DFT results

low-density a-InGaZnO₄ model with ρ = 5.53 g·cm⁻³, O atom (neighbours Ga at 1.82 Å (which has 4 O), Zn at 1.99 Å (5 O), In at 2.09 Å (5 O); 2.48 Å from the defect) at an O vacancy holding one H (charge +1; as H on metal; the missing O was bonded to 1 In and 2 Ga; nearest metals Ga at 1.7 Å, In at 2.2 Å, Ga at 2.5 Å, Zn at 3.0 Å and Ga at 3.5 Å) / DFT-r2SCAN (remark: such values missed their lab check; a learned potential made the glass) / quadrupole coupling C_Q of ¹⁷O: 5.46 MHz / field-gradient asymmetry η: 0.49
amorphous 10:1:1 indium-gallium-zinc oxide, O atom (neighbours In at 2.11 Å (which has 6 O), In at 2.13 Å (4 O), In at 2.18 Å (6 O), In at 2.26 Å (5 O); 2.7 Å from the defect) at an O vacancy holding two H (charge 0; as two H on metals; the missing O was bonded to 4 In; nearest metals In at 2.1 Å, In at 2.2 Å, In at 2.3 Å, In at 2.3 Å and In at 3.4 Å) / HSE06 on r2SCAN geometries (remark: such values missed their lab check; a learned potential made the glass) / quadrupole coupling C_Q of ¹⁷O: -2.05 MHz / field-gradient asymmetry η: 0.19
a-InZnO (In:Zn = 1:1), O atom (bonded to 2 In and 2 Zn; 2.79 Å from the defect) at an O vacancy holding two H (charge +2; as one H on metal and a hydroxyl; the missing O was bonded to 2 In and 1 Zn; nearest metals Zn at 1.9 Å, In at 2.0 Å, In at 2.3 Å, In at 3.2 Å and In at 3.4 Å) / DFT-r2SCAN (remark: such values missed their lab check; a learned potential made the glass; the sign means little, as η is near 1) / quadrupole coupling C_Q of ¹⁷O: -2.59 MHz / field-gradient asymmetry η: 0.98
a-InGaO (In:Ga = 1:2), O atom (bonded to 2 In and 2 Ga; 3.21 Å from the defect) at interstitial H (charge -1; as a hydroxyl; nearest metals Ga at 2.3 Å, Ga at 2.5 Å, In at 2.7 Å, Ga at 2.9 Å and In at 3.1 Å) / DFT-r2SCAN (remark: such values missed their lab check; a learned potential made the glass; metals trap two of the electrons, and in HSE06 such forms are almost never as stable as charge +1) / quadrupole coupling C_Q of ¹⁷O: -1.20 MHz / field-gradient asymmetry η: 0.80